Simulation summary

- SnSi4C5 [I-4m2], at 15 GPa: HSEsol calculated E$_{g}$^dir 1.968 eV
- B1 magnesium sulfide, ε$_{biax}$ = +2.25% in the (111) plane: DFT (PBE) calculated E$_{g}$^dir 3.358 eV
- wurtzite beryllium sulfide [P6$_{3}$mc, hexagonal]: HSE06@PBE calculated E$_{g}$^dir 6.220 eV
- BaSrHf2O6 [Fm-3m, no. 225], (111) in-plane biaxial strain of +0.5%: r2SCAN meta-GGA calculated E$_{g}$^dir 4.083 eV
- SnGeO$_{4}$ [Pmn2$_{1}$, orthorhombic], -2% [100] uniaxial strain: mBJ calculated E$_{g}$^dir 2.902 eV
- GaAlSb$_{2}$ [Cm, monoclinic], +2.4% [100] uniaxial strain: HSE06@PBE calculated E$_{g}$^dir 1.153 eV
- lanthanum yttrium oxide [P3m1, trigonal]: HSE06@PBE calculated E$_{g}$^dir 6.269 eV
- HfTiS4 [P21/m]: HSE06 hybrid DFT calculated E$_{g}$^dir 1.404 eV
- Sc$_{3}$In$_{2}$Al$_{3}$N$_{8}$ [C2/m, monoclinic], C2/m ordered phase, 67% dissimilar pairs: HSEsol calculated E$_{g}$^dir 2.821 eV
- Hf$_{3}$TiO$_{8}$ [C222, orthorhombic], ε$_{biax}$ = +2% in the (001) plane: r2SCANh calculated E$_{g}$^dir 4.346 eV
- As2Te3 [C2/m], +1.6% uniaxial strain along [100]: r2SCAN+rVV10 calculated E$_{g}$^dir 0.660 eV; vs experiment: unstrained As2Te3 (monoclinic, C2/m): band gap = 1.0 eV (0 K)
- InB$_{7}$N$_{8}$ [Cmm2, orthorhombic]: HSE06@PBE calculated E$_{g}$^dir 4.105 eV
- Tl$_{2}$Ga$_{2}$SSe$_{3}$ [P3m1, trigonal]: PBE+D4 (remark: doubtful: the gap is so narrow that the bands may be crossed or inverted) calculated E$_{g}$^dir 0.210 eV
- Y2HfGeO7 [Cm], at 5 GPa: r2SCANh calculated E$_{g}$^dir 3.902 eV
- Ba$_{2}$H$_{3}$NO$_{6}$ [P$\bar{6}$2m, hexagonal], +1% [0001] uniaxial strain: r2SCAN meta-GGA calculated E$_{g}$^dir 3.056 eV
- HfGeTi2O8 [Pmm2], -2% biaxial strain in the (001) plane: HSE06 hybrid DFT calculated E$_{g}$^dir 4.397 eV
- Ga$_{6}$P$_{5}$As [P$\bar{4}$m2, tetragonal], uniaxial [100] strain of +1%, laterally clamped: GLLB-SC calculated E$_{g}$^dir 2.310 eV
- Pb$_{2}$AlTaO$_{6}$ [P4/mmm, tetragonal], ε$_{biax}$ = -1% in the (001) plane: r2SCAN meta-GGA calculated E$_{g}$^dir 1.941 eV
- Na$_{4}$SiCS$_{6}$ [C2, monoclinic]: DFT (PBE) calculated E$_{g}$^dir 1.767 eV
- cadmium sulfide [P6$_{3}$mc, hexagonal], ε$_{biax}$ = -0.5% in the (10$\bar{1}$0) plane: GLLB-SC calculated E$_{g}$^dir 2.269 eV; vs experiment: unstrained CdS (sphalerite, F-43m): band gap = 2.4 eV
- HfZr$_{3}$O$_{8}$ [P1, triclinic], -1.5% [001] uniaxial strain: DFT (PBE) calculated E$_{g}$^dir 3.727 eV
- alpha-cristobalite-like carbon dioxide, under an applied pressure of 4 GPa: PBE0@PBE calculated E$_{g}$^dir 9.985 eV
- α-gallium oxide: HSE06@PBE calculated E$_{g}$^dir 4.731 eV; vs experiment: smallest direct gap = 5.3 eV (α (corundum))
- rhombohedral perovskite potassium niobate, +0.5% [11$\bar{2}$0] uniaxial strain: GW (G0W0 from PBE) calculated E$_{g}$^dir 4.707 eV
- InAlN2 [R3m], at 6 GPa: PBE0@PBE calculated E$_{g}$^dir 2.653 eV; vs experiment: Al0.5In0.5N (alloy, wurtzite, P63mc): optical gap = 2.56 eV (film, sputtered on sapphire, degenerate n-type 10^20-10^21 cm-3, Burstein-Moss shifted)
- Hg$_{2}$Zn$_{6}$S$_{7}$Se [P3m1, trigonal], ε$_{biax}$ = -1% in the (11$\bar{2}$0) plane: HSE06@PBE calculated E$_{g}$^dir 1.716 eV
- Ge$_{3}$Si$_{3}$N$_{8}$ [C2, monoclinic], ε$_{biax}$ = -3% in the (001) plane: DFT (PBEsol) calculated E$_{g}$^dir 3.151 eV
- ZnSnO2 [P4mm]: r2SCAN+D3(BJ) calculated E$_{g}$^dir 2.043 eV
- Y$_{2}$InGaO$_{6}$ [P$\bar{3}$m1, trigonal]: HSE06 hybrid DFT calculated E$_{g}$^dir 2.750 eV
- Ca$_{3}$MgO$_{4}$ [P4/mmm, tetragonal]: HSE03 calculated E$_{g}$^dir 5.285 eV
- Sn$_{2}$GeSiO$_{8}$ [I$\bar{4}$, tetragonal]: HSE06@PBE calculated E$_{g}$^dir 3.460 eV
- HfSn$_{3}$S$_{8}$ [R$\bar{3}$m, rhombohedral], ε$_{biax}$ = +1.5% in the (0001) plane, all other strains zero: r2SCAN meta-GGA calculated E$_{g}$^dir 1.119 eV